DFT results

When an O atom (bonded to 1 Ga and 2 Zn; to 2 Ga and 2 Zn without the defect; 2.67 Å from the defect) at an O vacancy (charge +2; the missing O was bonded to 1 In, 2 Ga and 1 Zn; nearest metals In at 2.3 Å, Zn at 2.3 Å, Ga at 2.4 Å, Ga at 2.7 Å and Ga at 2.9 Å) in InGaZnO4 (amorphous) is calculated with DFT-r2SCAN (remark: not checked against measurements; a learned potential made the glass; includes a lasting rearrangement of the glass; without the cell's charged background, about 0.2 eV higher per unit of positive charge; with the core hole its sign may differ), the initial-state O 1s binding energy relative to the average for oxygen in the defect-free film is -0.18 eV and the initial-state ΔBE(O 1s) vs. the same atom without the defect is -0.25 eV. When S substituting for Mo at the coincidence interface of tetragonal MoSi2(110) with Ti(0001) (substituting on the most compressed Mo site, one solute atom per 0.71 nm², matched at 4:9 surface cells, rotated by 0.1°, Ti strained by 2.8% and 2.5%) is calculated with DFT-r2SCAN (remark: not checked against measurements; an idealized interface, with no sites tried inside the Ti), the solute binding energy relative to a substitutional site in bulk MoSi2, negative if bound is -0.94 eV. When the reaction Ni(CH2CHCH2)(Cp)* + H* → Ni(Cp)* + CH3CHCH2* on Ni-terminated δ-Ni2Si(100) (axes b < a < c) is calculated with r2SCAN+rVV10//rev-vdW-DF2 (remark: this method puts whole depositions too far uphill), the energy change of the surface reaction, each species adsorbed on its own is -0.54 eV. When atomic H on the Si-terminated MnP-type RhSi(011) surface (axes b < a < c, 1.3 H atoms/nm², most stable site) is calculated with RPBE on rescaled rev-vdW-DF2 geometries (remark: the same calculation in rev-vdW-DF2 missed its lab check on pure metals), the adsorption energy per H atom with respect to H2 gas (negative when exothermic) is -0.11 eV. When the reaction [CH3O3S]* + HfCp(NMe2)3 → NMe2* + [CH3O3S]Hf(C5H5)(NMe2)2* (HfCp(NMe2)3 = (cyclopentadienyl)tris(dimethylamido)hafnium) at a full inhibitor layer of methanesulfonic acid (bound by MeSO3H + OH* → CH3SO3* + H2O; 4.2 per nm²) on amorphous HfO2 film surface with an areal OH density of 6.7/nm² (1.19 nm² surface unit cell) is calculated with HSE06-D3(BJ)//r2SCAN+rVV10 (remark: not checked against measurements; in the adsorbed product the ligand only bridges to the surface; one patch of a glass that a learned potential made; other bonds change too), the ΔE_rxn (separated reactants → adsorbed products) is -0.39 eV. When a Ga atom (bonded to 3 N at 1.94 to 2.09 Å and 1 Ga at 2.67 Å; 1.8 Å from the defect's centre; 0.7 Å into the GaN from the interface at the Ga face (0001) of GaN) at an N vacancy (charge -1; 1.4 Å into the GaN from the interface at the Ga face (0001) of GaN) in a stack of Si3N4 on polar GaN surfaces is calculated with PBEsol ΔSCF on HSE06 geometries (remark: atoms' shifts narrowly missed their lab check; one small model of the interface), the Ga 2p binding energy shift with respect to the same atom without the defect is -0.69 eV, the Ga 2p chemical shift due to initial-state effects, relative to the same atom in the defect-free system is -0.22 eV and the ΔEB^final(Ga 2p), screening term only, vs. the same atom without the defect is -0.47 eV. We ran ωB97M-V/SMD//B3LYP-D4 with no outer waters on [Sn(C2H4O7P2)(H2O)2]²⁻ in aqueous solution (distorted seesaw, singlet, ligand bound by 2 phosphoryl O, protonated at alcohol O; ligand, in any protonation state: 1-hydroxyethane-1,1-diphosphonate) and found that its lowest Wiberg bond order from Sn to the ligand's phosphoryl O is 0.50, its highest Wiberg bond order from Sn to the ligand's phosphoryl O is 0.51, its smallest Wiberg bond order among the Sn–OH2 bonds is 0.22 and its maximum Sn–OH₂ Wiberg bond index is 0.25. When S on Sn's site in free-standing monolayer SnS (puckered) is calculated with r2SCAN+rVV10 (remark: the same atoms are lower as another defect; one charge is never the lowest in HSE06 (negative U); such values missed their lab check), the (0/+1) level relative to the valence band maximum is -0.04 eV, the (0/+1) level's depth below the conduction band minimum is 1.91 eV, the Fermi-level position of the +1/0 charge-state transition, with the vacuum level as zero is -4.99 eV, the (-1/0) level relative to the valence band maximum is 0.75 eV, the (-1/0) level's depth below the conduction band minimum is 1.12 eV and the Fermi-level position of the 0/-1 charge-state transition, with the vacuum level as zero is -4.21 eV.